First-principles data

Q: What does r2SCAN+U give for MnSc6O12 (R-3)?
A: The avg. spin mag. moment per Mn (own + induced) is 1 Bohr magnetons.

Task: estimate the r2SCAN+rVV10 result for SrNpBr6 (C2/m).
Answer: heat of formation -1.89 eV atom⁻¹

Q: What does r2SCAN give for MgZn4Ge (F-43m)?
A: The incompressibility is 75 GPa.

Q: What does r2SCAN+rVV10 give for Ba2HfAs3 (Cmcm)?
A: The average QTAIM charge of Ba is 1.33 e, the average QTAIM charge of Hf is 1.69 e and the average QTAIM charge of As is -1.45 e.

Task: estimate the r2SCAN result for Ac3Al4Si6 (P-3m1).
Answer: mean ε2 over 800–2500 nm (interband only, no Drude term) 22

Q: What does r2SCAN give for Nb2CoIr9 (P4/mmm)?
A: The incompressibility is 327 GPa.

Task: estimate the r2SCAN+rVV10 result for BaMgZn2Br8 (P-3).
Answer: VB1–VB2 splitting 0.00 eV

Task: estimate the r2SCAN result for SrCu2Ag (R3m).
Answer: absorptive part of the interband relative permittivity at 3 eV 5.7 and absorptive part of the interband relative permittivity at 5 eV 2.8

Task: estimate the r2SCAN result for HfZr2NiRu2Al3 (Amm2).
Answer: Zr quadrupolar coupling magnitude 21.3 MHz, Zr NQR frequency ν_NQR (highest line) 5.99 MHz, EFG tensor eigenvalue Vzz for Ni 3.70 ×10²¹ V/m², ηQ(Ni) 0.19, Ni quadrupolar coupling magnitude 14.5 MHz and Ni NQR frequency ν_NQR (highest line) 7.30 MHz

Task: estimate the r2SCAN result for YPtCuGa2 (P4/nmm).
Answer: orbital-resolved DOS at EF for Y 4d (eV⁻¹ per Y atom) 0.91, orbital-resolved DOS at EF for Pt 5d (eV⁻¹ per Pt atom) 0.32, orbital-resolved DOS at EF for Cu 3d (eV⁻¹ per Cu atom) 0.13, orbital-resolved DOS at EF for Ga 4s (eV⁻¹ per Ga atom) 0.045 and orbital-resolved DOS at EF for Ga 4p (eV⁻¹ per Ga atom) 0.57

Task: estimate the r2SCAN result for Ca2Pt4Ge3Bi (P-4m2).
Answer: small-sphere absorption in water over the 400–700 nm range 27 μm²/μm³ and small-sphere absorption in water over the 700–1350 nm range 5.4 μm²/μm³

Task: estimate the r2SCAN+rVV10 shifted to the HSE06 gap result for BrF4·2HF (Pc).
Answer: computed absorption onset relative to the band gap 0.13 eV, threshold energy for direct absorption of 10 per micrometer 4.46 eV, direct absorption coefficient at 589 nm 0.00 per μm and ideal solar cell efficiency for a 0.5 μm thick absorber with direct absorption only 1.9 %

Task: estimate the r2SCAN result for ordered CuIn0.5Al0.5SeS (C2).
Answer: C46 -0.8 GPa

Task: estimate the r2SCAN+rVV10 result for ZnNiTe (R3m).
Answer: CIELAB lightness L* 72, color coordinate a* -1, CIELAB yellow-blue coordinate b* 17 and C* (CIELAB color) 17

Q: What does r2SCAN give for HfOS (hafnium oxysulfide) (P4/nmm)?
A: The VB1–VB2 splitting is 0.00 eV.

Task: estimate the r2SCAN+rVV10 result for C14H13N3O2 (P-1).
Answer: average electron effective mass 12.00 m0

Task: estimate the r2SCAN+rVV10 result for ZrPoS (P3m1).
Answer: Zr–S nearest-neighbor distance 2.56 angstrom and Zr–Po nearest-neighbor distance 3.01 angstrom

Task: estimate the r2SCAN result for Ti3S (I-4).
Answer: (ρλ)_max (worst transport axis) 34.5 ×10⁻¹⁶ Ω m²

Task: estimate the r2SCAN result for Mn4Co8GaSi3 (R-3m).
Answer: logarithmic volume derivative of the magnetic moment 0.37 and bulk modulus 226 GPa

Task: estimate the r2SCAN+U+rVV10 result for V3SeBr7 (Cm).
Answer: average volume of vanadium atoms by Bader partitioning 10.4 Å3, average volume of selenium atoms by Bader partitioning 30.5 Å3 and average volume of bromine atoms by Bader partitioning 32.1 Å3

Task: estimate the r2SCAN result for Ca2PdPt3Al4 (P-4m2).
Answer: CIELAB lightness L* 85, color coordinate a* 2, CIELAB yellow-blue coordinate b* 6 and C* (CIELAB color) 6

Q: What does r2SCAN give for La11Ni4Ge6 (C2/m)?
A: The first-neighbor distance r(Ni–Ni) is 2.50 angstrom, the Ni–Ge nearest-neighbor distance is 2.54 angstrom, the La–Ni nearest-neighbor distance is 2.84 angstrom and the La–Ge nearest-neighbor distance is 3.12 angstrom.

Q: What does r2SCAN give for Cs2SiB4O9 (C2)?
A: The VB1–VB2 splitting is 0.41 eV.

Q: What does r2SCAN+rVV10 give for Na2Ba5Br12 (C2/m)?
A: The average volume of sodium atoms by Bader partitioning is 9.3 Å3, the average volume of barium atoms by Bader partitioning is 28.4 Å3 and the average volume of bromine atoms by Bader partitioning is 43.4 Å3.